Within B2GP-PLYP-D3(BJ)//ωB97X-D3(BJ), gaseous SnMe(NH2)2 (name: diamido(methyl)tin) (remark: not checked against measurements) is found to have a vertical IE of 7.09 eV, an IE_ad of 6.27 eV, an EA_v of 1.12 eV, an adiabatic electron affinity E_ea of 1.81 eV and a VDE of the anion of 2.51 eV.

Within CCSD(T)//ωB97X-D3(BJ), gaseous MoCl2Br3 (name: tribromodichloromolybdenum) (remark: not checked against measurements; a large triples correction) is found to have a vertical IE of 8.91 eV.